DFT results

- ordered PbS$_{0.25}$Se$_{0.5}$Te$_{0.25}$ (Pmm2), -3% biaxial strain parallel to (001): rev-vdW-DF2 volume 29.1 Å3/atom
- Pb2ZrHfO6 (R3m): PET-OMAD-S (machine-learned potential) volume 14.3 Å3/atom
- SnC3Si (R3m), at 12 GPa: MACE-MPA-0 (machine-learned potential) volume 11.1 Å3/atom
- ordered Ge$_{0.9}$Si$_{0.1}$ (R3m), under uniaxial strain of -2% in the [11$\bar{2}$0] direction: DFT (LDA) volume 21.6 Å3/atom